## near-interface O vacancy with incorporated NH in model 2 of the a-SiO2/a-InGaZnO4 stack, 0.4 Å into the amorphous SiO2 from interface 1
HSE06 results
remark: one site in one model; includes a wider rearrangement of the stack; not checked against measurements
passivation reaction energy (negative if exothermic) exchanging atoms with N2 molecules and H2 molecules, Fermi level at mid-gap of amorphous InGaZnO4: -0.92 eV
reaction energy of defect + NH3 → passivated defect + H2 (negative if exothermic), Fermi level at mid-gap of amorphous InGaZnO4: 0.19 eV